Computed values

DFT-PBEsol predicts that CdCu2S4Ti (space group I-42m) (under uniaxial strain of -1.5% in the [100] direction) (remark: without LO-TO splitting) has an ω_max(Γ) of 414 cm^-1.

DFT-r2SCAN gives BePb3STe3 (space group R3m) an average electron effective mass of 1.09 m0.

PET-OMat-S (machine-learned potential) gives Sn3As2SeS5 (space group P1) a ΔE_f of -0.26 eV per atom.

r²SCAN+D3(BJ) predicts that C2MgN2S2 (space group P21/c) has a density ρ of 1.904 g cm⁻³, a mean nearest-neighbour distance of 1.428 Å, an a-axis lattice constant of 5.364 Å, a b-axis length of 3.731 Å, a c of 12.25 Å and a conventional-cell β of 92.28 deg.

DFT-r2SCAN gives Mo2NiPtTi8 (space group I4/mmm) a density ρ of 7.313 g cm⁻³, a mean nearest-neighbour distance of 2.687 Å, an a-axis lattice constant of 4.447 Å, a c of 19.02 Å, an average bond length from Ni to its 8 closest atoms of 2.686 Å and an average bond length from Pt to its 8 closest atoms of 2.686 Å.

rVV10 gives PtAlF6 (space group C2/m) (on the lattice of PtInF6) a lowest ω_opt(Γ) (< 0 if imaginary) of 90.11 cm^-1.

DFT-HSE06 predicts that Cu2GaZr (space group Fm-3m) (under uniaxial strain of -1.5% in the [111] direction) has a calculated band gap E_g of 0.00 eV.

DFT-r2SCAN gives AgAl2BaGe (space group I4mm) a ΔE_f of -0.40 eV per atom.

PBEsol+DMFT gives ilmenite-type zinc metatitanate (ε_biax = +2.4% in the (0001) plane) a highest long-lived on-site d-electron moment in the paramagnetic (PM) phase of 0.018 μB and a max. instantaneous d moment of 1.165 μB.

DFT-r2SCAN gives AsMgTl (space group P4/nmm) (cell parameters taken from MgTlSb) (remark: doubtful: the gap is so narrow that the bands may be crossed or inverted) a calculated band gap E_g of 0.08 eV.

DFT-PBEsol gives RuW4 (space group I4/mmm) (cell parameters taken from W4Ag) a ρ_0λ along c of 6.819 10⁻¹⁶ Ω m².

rigid-ion Morse (force field) gives BaCu2O2 (space group I41/amd) (+3% shear strain between [100] and [001]) (remark: without LO-TO splitting) an ω_max(Γ) of 672 cm^-1.

DFT (LDA) predicts that WAg5 (space group R32) has a mean atomic volume of 15.9 A^3/atom.

HISS predicts that AlCuRu2 (space group R-3m) has a near-Fermi-level density of states (DOS, window half-width ≈ 0.2 eV) of 0.503 states/eV per atom and a Fermi-surface average of v_F of 3.001 10⁵ m/s.

DFT-PBEsol predicts that RhTi2 (space group I4/mmm) (ε_biax = -2.4% in the (001) plane) (remark: doubtful: the average over energy may be far from the value at the Fermi level itself, and can even change the other way) has a near-Fermi-level density of states (DOS, window half-width ≈ 0.2 eV) of 0.438 states/eV per atom.

rev-vdW-DF2 gives 1T-tantalum diselenide (remark: without LO-TO splitting) an ω_max(Γ) of 262 cm^-1.

MACE-MPA-0+D3(BJ) (machine-learned potential) gives CaZn2SeO6 (space group R3) a lowest ω_opt(Γ) (< 0 if imaginary) of 98.07 cm^-1.

MACE-MPA-0 (machine-learned potential) gives AgAu2BaZn (space group I-4m2) a C44 of 14.45 GPa, a Poisson's ratio (Voigt–Reuss–Hill average) of 0.388, an isotropic aggregate V_P of 2.698 km s⁻¹, a polycrystalline shear wave velocity of 1.154 km s⁻¹ and an elastic-constant Debye temperature T_D of 133.6 K.

evGW0@r²SCAN gives CaCdV2O7 (space group C2) a calculated band gap E_g of 5.60 eV.

DFT-PBEsol gives As4CdZn (space group P2/m) a mean atomic volume of 19.9 A^3/atom.

DFT-PBEsol gives Cd5PbTe6 (space group R3) an elastic-constant Debye temperature T_D of 115.3 K.

DFT-PBEsol gives Sr3YAl8 (space group P3m1) (on the lattice of Ca3YAl8) a near-Fermi-level density of states (DOS, window half-width ≈ 0.4 eV) of 0.531 states/eV per atom.

DFT-r2SCAN gives FeNi5 (space group Cmmm) a density ρ of 9.017 g cm⁻³, a mean nearest-neighbour distance of 2.458 Å, an a-axis lattice constant of 3.505 Å, a b-axis length of 10.45 Å, a c of 3.512 Å and a mean Fe-site bond distance (CN = 12) of 2.473 Å.

DFT-PBEsol predicts that B2 GaRh has a total EPC strength λ of 0.245 and an electron mean free path at 300 K of 14.17 nm.

PBEsol+DMFT gives Fe2GaNi2 (space group R-3m) (cell parameters taken from Fe2Ni2Al) a highest long-lived on-site d-electron moment in the paramagnetic (PM) phase of 2.267 μB and a max. instantaneous d moment of 2.575 μB.

r²SCAN+SOC predicts that GeNb5 (space group P2/m) has a near-Fermi-level density of states (DOS, window half-width ≈ 0.4 eV) of 0.794 states/eV per atom.

DFT-PBEsol predicts that InRbS2 (space group I-4m2) has a C13 of 19.62 GPa, a C33 of 57.30 GPa, a C44 of 17.19 GPa, a Poisson's ratio (Voigt–Reuss–Hill average) of 0.284, an isotropic aggregate V_P of 3.752 km s⁻¹ and a polycrystalline shear wave velocity of 2.061 km s⁻¹.

PBEsol+SOC predicts that BaRhGa (space group P4/nmm) (on the lattice of SrRhGa) has a near-Fermi-level density of states (DOS, window half-width ≈ 0.2 eV) of 0.481 states/eV per atom.

DFT-PBEsol gives Cr2La2O3Te2 (space group I4/mmm) (remark: not the ground state) a lowest ω_opt(Γ) (< 0 if imaginary) of 66.52 cm^-1.

DFT-HSE06 gives AlBaZn3 (space group I4mm) a ΔE_f of -0.18 eV per atom.

HISS+SOC predicts that Sc2SiO5 (space group I41/amd) has a calculated minimum vertical band gap of 5.575 eV.

DFT-r2SCAN gives As2Pt2Sr (space group I4/mmm) a density ρ of 10.09 g cm⁻³, a mean nearest-neighbour distance of 2.687 Å, an a-axis lattice constant of 4.669 Å, a c of 9.473 Å and a mean Sr-site bond distance (CN = 18) of 3.443 Å.